First-principles data

Calculations on L10 AuCu (P4/mmm) (+1.6% uniaxial strain along [110]) with HSEsol yield a calculated E_g of 0.0 eV.

With N12, we obtain for Mn3Pt7 (C2/m) a D(E) averaged from about 0.2 eV below to about 0.2 eV above E_F of 0.877 states/eV per atom, a spin polarization near E_F of 25.24 % and a highest spin magnetic moment among all atomic sites of 3.693 Bohr magnetons.

With PET-OMat-S (machine-learned potential), we obtain for AuCs3K2P2 (R-3m) a second-order elastic constant C44 of 5.14 GPa, a polycrystalline Poisson's ratio ν (Hill average) of 0.311, a speed of sound (longitudinal, polycrystalline) of 2.523 km/s, a transverse acoustic velocity v_T in polycrystalline form of 1.321 km/s and a Debye temperature from elastic constants of 133.3 K.

With DFT-PBEsol, we obtain for BiHInRb (P3m1) a bulk modulus B_0 of 20 GPa.

With PET-MAD-S 1.6 (machine-learned potential), we obtain for Pb2Se4SnZn (P4/mmm) a cell volume per atom of 27 A^3/atom.

Calculations on Cd4HgSe2Te3 (R3m) with PET-OMAD-S (machine-learned potential) (remark: without LO-TO splitting) yield a highest optical phonon frequency at Γ of 183 cm^-1.

Calculations on thorium nitride fluoride (R-3m) with r2SCAN+D3(BJ) yield a cell volume per atom of 16 A^3/atom.

Calculations on ordered Hf0.5Ti1.5CN (R-3m) with DFT-PBEsol yield an E_f of -1.4 eV/atom.